Simulation summary

cubic BAs, Fe_{B}, charge +1 by r2SCAN => direction-independent on-site spring constant k of iron 21.3 eV/Å²
regular Si-O bond near the interface of SiO2 on Si0.75Ge0.25(001) strained to Si, 0.6 Å into the Si0.75Ge0.25 from interface 1, total charge 0, reaction: Si-O + H2O → Si-OH + H-O by RPBE (remark: one path at one site in one model; not checked against measurements) => Ea (forward) 1.54 eV
Ir(cyclo[CCH2CH2CHCHCH2CH2CH])(acac) adsorbed on Ir(111), acac: acetylacetonate by RPBE//rev-vdW-DF2 (remark: the same calculation in rev-vdW-DF2 missed its lab check) => energy of formation from Ir(s), CH4(g), H2O(g) and H2(g) 16.43 eV
aqueous-phase scission of the Si-C linkage by F⁻ in the Si(OH)2F-CH3 cluster representing a low-κ organosilicate dielectric, 3 further explicit waters, etchant at 1 mol/L, associative path by r2SCAN-D4/SMD//B3LYP-D4 (remark: this method missed its lab check) => Gibbs free energy of the reactant complex relative to the separated reactants at 25 °C 6.7 kJ/mol, G(TS1) − G(separated reactants) for Si–F formation at 25 °C 31.9 kJ/mol, ΔG(INT) vs. separated reactants (adduct, 25 °C) 19.5 kJ/mol, second transition-state free energy at 25 °C for silicon–carbon bond cleavage with 2 hydrogen transfers, referenced to infinitely separated reactants 151.7 kJ/mol, free energy of the product complex with respect to the isolated reactants at 25 °C -86.5 kJ/mol
step N2H4* + Cl* → NH2NH* + HCl* on Rh(111) with a preadsorbed Cl coverage of 6.0 nm⁻², 1.01 nm² cell by harmonic transition-state theory on r2SCAN+rVV10//rev-vdW-DF2 (remark: the same calculation in rev-vdW-DF2 missed its lab check on clean surfaces' barriers; the slab's lower magnetic state isn't used) => log10 of the forward rate coefficient in s⁻¹ per surface site at 200 °C, for unit coverages of the reactants -2.6, log10 of the forward rate coefficient in s⁻¹ per surface site at 300 °C, for unit coverages of the reactants 0.2, log10 of the forward rate coefficient in s⁻¹ per surface site at 400 °C, for unit coverages of the reactants 2.2, log10 of the reverse rate constant in s⁻¹ at 300 °C, per site at unit coverages 7.2
amorphous oxide with a metal composition of In:Ga:Zn = 4:2:3, O atom (neighbours In at 2.10 Å (which has 5 O), In at 2.18 Å (5 O), In at 2.18 Å (5 O), In at 2.52 Å (6 O); 2.43 Å from the defect) at an O vacancy holding two H (charge 0; as two H on metals; the missing O was bonded to 3 In; nearest metals In at 1.9 Å, In at 2.2 Å, In at 2.3 Å, Zn at 2.9 Å and Zn at 3.2 Å) by LAK ΔSCF on r2SCAN geometries (remark: not checked against measurements; a learned potential made the glass) => O 1s BE shift vs. mean O BE of the defect-free film -0.73 eV
H diffusion within the Σ5 symmetric tilt grain boundary with (310) boundary plane and [001] tilt axis in fcc Ag by PBEsol (remark: the same calculation in r2SCAN missed its lab check) => interstitial H migration energy along [001] 0.12 eV, interstitial H migration energy along [1-30] 0.16 eV
Al(NMe2)3 adsorbed on hydroxylated anatase TiO2(001), with 4.7 terminal OH per nm², coverage 0.78 per nm², intact by ωB97M-V//r2SCAN+rVV10 (remark: not checked against measurements; the real surface's reconstruction is left out; counts from the monomer, though the vapour can be largely dimers; at best metastable, as a reacted form is lower in r2SCAN+rVV10) => ΔE_ads (negative means binding) -2.13 eV
H3PO4-promoted aqueous-phase hydrolysis of the Si-N linkage in the Si(OH)3-NHCH3 cluster representing SiCN, 3 further explicit waters, etchant at 1 mol/L, associative path by LC-ωPBE-D3(BJ)/SMD//B3LYP-D4 (remark: this method missed its lab check) => Gibbs free energy of the reactant complex relative to the separated reactants at 25 °C -16.2 kJ/mol, G(TS1) − G(separated reactants) for Si–O formation at 25 °C 1.5 kJ/mol, free energy of intermediate 1 (adduct) at 25 °C with respect to the separated reactants -16.4 kJ/mol, relative Gibbs energy of the adduct INT2 (25 °C, separated reactants as zero) -20.0 kJ/mol, free energy of the third transition state (Si-N bond breaking) with respect to the isolated reactants at 25 °C 4.6 kJ/mol, free energy of the product complex with respect to the isolated reactants at 25 °C -83.4 kJ/mol
4H-SiC, F_{C}-V_{Si}, in its lowest form at each charge by HSE06 (remark: not checked against measurements) => defect level E(0/-1) − Ev, hydrostatic strain with ΔV/V₀ = -1.5% 2.088 eV, defect level E(0/-1) − Ev, hydrostatic strain with ΔV/V₀ = +1.5% 2.057 eV, ε(0/-1) − E_VBM at -2% biaxial (001) strain 2.078 eV, (0/-1) charge transition level above the VBM at -1% strain under uniaxial stress along [100], most favorable defect orientation 2.056 eV, (0/-1) charge transition level above the VBM at +1% strain under uniaxial stress along [100], most favorable defect orientation 2.040 eV
Dy-doped polar orthorhombic ZrO2 (Pca2₁) with Dy on 6.25% of cation sites and charge-compensating vacancies on 1.56% of O sites, stress-free, one quasi-random Zr30Dy2O63 cell, single domain, axis 1 the long one and 3 along the polarization as counted from fluorite by PBEsol (remark: not checked against measurements) => 33 component of the piezoelectric stress tensor e -1.42 C m⁻², 31 component of the piezoelectric stress tensor e -1.17 C m⁻², 32 component of the piezoelectric stress tensor e -1.67 C m⁻², 15 component of the piezoelectric stress tensor e -0.18 C m⁻², 24 component of the piezoelectric stress tensor e 0.75 C m⁻²
solid Al(C11H13N2O)(Me)2 (C11H13N2O has SMILES CC([O-])=CC(C)=NCc1ccccn1), molecular crystal, space group Pnma, 4 formula units per primitive cell by r2SCAN-D4//rev-vdW-DF2 (remark: the same calculation in rev-vdW-DF2 missed its lab check on differences between like compounds) => ΔE_sub (static, no vibrations) 113.4 kJ/mol, heat of sublimation at 298 K (approximated as static energy − 2RT) 108.4 kJ/mol, ΔE_disp (D4 part of the static sublimation energy) 68.2 kJ/mol